DFT results

A Si vacancy defect in sinoite (Si₂N₂O) (charge +1, spin 1/2, about C1 symmetry, nucleus: Si with 1 O at 1.62 Å and 3 N at 1.71 to 1.74 Å, 3.49 Å from the atom with the most spin) was studied in HSE (remark: the state is in doubt), where its net unpaired spin inside the atomic Voronoi polyhedron equals 0.001 electrons, its atomic s spin population ρ_s (PAW sphere) equals -0.001 electrons, its local p-channel spin population (PAW-sphere projection) equals -0.001 electrons and its integrated d spin density inside the atomic PAW sphere equals 0.001 electrons.
Within DD-PBE0 on HSE06 geometries, interstitial Tc in diamond cubic Si in Fd-3m (charge -1, spin 1, about Td symmetry, nucleus: Si with 4 Si at 2.31 to 2.38 Å and 1 Tc at 2.46 Å, 2.46 Å from the atom with the most spin, mean of 4 alike) (remark: sensitive to the k-mesh) is found to have a net unpaired spin inside the atomic Voronoi polyhedron of 0.139 electrons.
B on Si's site next to C on N's site in β-Si3N4 in P63/m (charge +1, spin 1/2, on the N site with 3 Si at a mean 1.73 Å, about C1 symmetry, nucleus: C with 1 N at 1.54 Å and 2 Si at 1.88 Å, part of the defect and with the most spin) was studied in r²SCAN on HSE06 geometries, where its net unpaired spin inside the atomic Voronoi polyhedron equals 0.742 electrons.
Al on Si's site next to Ge on Si's site in alpha-quartz SiO2 in P3221 (charge 0, spin 1/2, about C1 symmetry, nucleus: Si with 4 O at 1.60 to 1.62 Å, 3.89 Å from the atom with the most spin) was studied in PBEsol on HSE06 geometries (remark: HSE06, which gave the structure, may spread the hole too far), where its net unpaired spin inside the atomic Voronoi polyhedron equals -0.001 electrons.